Computed values

Q: What does WC give for Hf3Nb2C5 (I4/mmm)?
A: The density of states within about 0.2 eV of the Fermi energy is 0.281 states/eV per atom.

Task: estimate the DFT (PBE) result for BaZrFe4P4 (C2/m).
Answer: density of states within about 0.2 eV of the Fermi energy 0.624 states/eV per atom

Task: estimate the r2SCAN meta-GGA result for W (Im-3m).
Answer: density of states within about 0.2 eV of the Fermi energy 0.391 states/eV per atom, ⟨v_F⟩ 8.649 10⁵ m/s, G_VRH 158.4 GPa, modulus of elasticity (Hill average) 410.0 GPa, stiffness matrix element C11 569.2 GPa and stiffness matrix element C12 213.0 GPa
Experiment gives it a shear modulus of 160 GPa (bcc, polycrystal), a Young's modulus of 411 GPa (isotropic), a C11 of 523.3 GPa (single crystal, 300 K, adiabatic) and a C12 of 198 GPa (cubic, single crystal, 293 K).

Q: What does DFT (PBE) give for Mg2ScTa (Pmm2) (+1.6% (001) biaxial strain)?
A: The density of states within about 0.2 eV of the Fermi energy is 0.919 states/eV per atom.

Task: estimate the DFT (PBEsol) result for YScPb (I4/mmm).
Answer: density of states within about 0.2 eV of the Fermi energy 1.334 states/eV per atom

Task: estimate the PBE+D3(BJ) result for SnSeTe (P-3m1).
Answer: density of states within about 0.2 eV of the Fermi energy 0.456 states/eV per atom

Q: What does DFT-LDA give for CoCu2Al (Cmmm)?
A: The density of states within about 0.2 eV of the Fermi energy is 0.751 states/eV per atom, the ⟨v_F⟩ is 2.726 10⁵ m/s, the spin polarisation of the electronic states near the Fermi level is -46.08 % and the maximum local spin moment is 1.232 Bohr magnetons.

Q: What does DFT (PBEsol) give for a 2D form of Hf2VSe6 (biaxial in-plane strain ε = +1.2%) (remark: doubtful)?
A: The density of states within about 0.2 eV of the Fermi energy is 0.627 states/eV per atom, the maximum local spin moment is 0.002 Bohr magnetons, the energy relative to the unstrained structure is 13.91 meV/atom and the spin polarisation of the electronic states near the Fermi level is 84.43 %.

Q: What does DFT-LDA give for Ge2SbInO5 (P3m1)?
A: The density of states within about 0.2 eV of the Fermi energy is 0.330 states/eV per atom.

Q: What does AM05 give for Ga3N2As (I-4m2) (-4.5% biaxial strain in (100), no Poisson relaxation)?
A: The density of states within about 0.2 eV of the Fermi energy is 0.078 states/eV per atom, the energy relative to the unstrained structure is 60.07 meV/atom and the mean in-plane stress σ_∥ (positive = tensile) is -16.08 GPa.

Q: What does DFT (PBEsol) give for WNbCN (Pmm2)?
A: The density of states within about 0.2 eV of the Fermi energy is 0.120 states/eV per atom.

Q: What does DFT (PBE) give for CaV2As2 (P-3m1) (-0.75% biaxial strain in the (0001) plane)?
A: The density of states within about 0.2 eV of the Fermi energy is 0.468 states/eV per atom, the energy relative to the unstrained structure is 1.341 meV/atom and the mean in-plane stress σ_∥ (positive = tensile) is -1.403 GPa.

Q: What does DFT (PBE) give for Ba2TiMnO6 (P4/mmm) (on the lattice of Sr2TiMnO6) (remark: doubtful)?
A: The density of states within about 0.2 eV of the Fermi energy is 0.081 states/eV per atom and the spin polarisation of the electronic states near the Fermi level is 99.19 %.

Q: What does DFT (PBE) give for Co3Ni4Cu (P4mm) (ε = +2% along [100], all other strain components zero)?
A: The density of states within about 0.2 eV of the Fermi energy is 1.253 states/eV per atom, the spin polarisation of the electronic states near the Fermi level is -72.93 %, the maximum local spin moment is 1.751 Bohr magnetons, the energy relative to the unstrained structure is 4.454 meV/atom and the applied uniaxial stress (σ > 0 for tension) is 6.245 GPa.

Task: estimate the rSCAN result for hcp Li.
Answer: density of states within about 0.2 eV of the Fermi energy 0.453 states/eV per atom

Q: What does r2SCAN meta-GGA give for TaWMo2 (P2/m) (-2% biaxial strain in the (001) plane)?
A: The density of states within about 0.2 eV of the Fermi energy is 0.396 states/eV per atom and the ⟨v_F⟩ is 7.666 10⁵ m/s.

Q: What does r2SCAN meta-GGA give for LaPd2 (P6/mmm) (-2% (0001) biaxial strain)?
A: The density of states within about 0.2 eV of the Fermi energy is 0.600 states/eV per atom and the ⟨v_F⟩ is 4.357 10⁵ m/s.

Task: estimate the rev-vdW-DF2 result for CdI2-type FeBr2.
Answer: density of states within about 0.2 eV of the Fermi energy 0.942 states/eV per atom, ⟨v_F⟩ 1.228 10⁵ m/s, spin polarisation of the electronic states near the Fermi level -100 % and maximum local spin moment 3.452 Bohr magnetons
In the lab, it shows an ordered moment of 4.2 μB (for Fe, 4.2 K).

Task: estimate the optB88-vdW result for RuNi (R-3m) (+2% (0001) biaxial strain).
Answer: density of states within about 0.2 eV of the Fermi energy 1.478 states/eV per atom, ⟨v_F⟩ 3.488 10⁵ m/s, energy relative to the unstrained structure 15.60 meV/atom and mean in-plane stress σ_∥ (positive = tensile) 9.517 GPa

Q: What does revPBE give for SrZnRuO4 (I4mm)?
A: The density of states within about 0.2 eV of the Fermi energy is 0.494 states/eV per atom.

Q: What does r2SCAN meta-GGA give for Ba2PbOsO6 (Fm-3m) (pressure: 3 GPa)?
A: The density of states within about 0.2 eV of the Fermi energy is 0.524 states/eV per atom, the spin polarisation of the electronic states near the Fermi level is 88.87 % and the maximum local spin moment is 0.914 Bohr magnetons.

Q: What does DFT (PBEsol) give for BiO2 (P4_2/mnm) (pressure: 4 GPa)?
A: The density of states within about 0.2 eV of the Fermi energy is 0.366 states/eV per atom.

Q: What does rev-vdW-DF2 give for CuGe2SnO5 (P3m1) (+1.5% strain applied along the [1-100] axis)?
A: The density of states within about 0.2 eV of the Fermi energy is 0.264 states/eV per atom, the energy relative to the unstrained structure is 1.168 meV/atom and the applied uniaxial stress (σ > 0 for tension) is 1.658 GPa.

Task: estimate the r2SCAN meta-GGA result for a 2D form of FeCoTe2 (remark: doubtful).
Answer: density of states within about 0.2 eV of the Fermi energy 0.527 states/eV per atom